DFT results

Within LAK on r²SCAN geometries, an O atom (bonded to 1 In and 2 Zn at 1.96 to 2.06 Å) in low-density a-InGaZnO4 model with ρ = 5.53 g·cm⁻³ (quenched, defect-free, sample ID 5) (remark: such values missed their lab check; a learned potential made the glass; the sign means little, as η is near 1) is found to have a C_Q(¹⁷O) of 4.89 MHz.